Simulation summary

WC run on Ni₃Pd₄ (space group R-3m) finished: net magnetization = 0.50 μB/atom
PBE run on iron arsenide (space group P6₃/mmc), initially P63/mmc finished: net magnetization = 0.44 μB/atom
revPBE run on IrTiO₃ (space group R3c), under 5 GPa finished: net magnetization = 0.19 μB/atom
r2SCAN run on LiNi2PbF9 (space group C2/c) finished: net magnetization = 0.22 μB/atom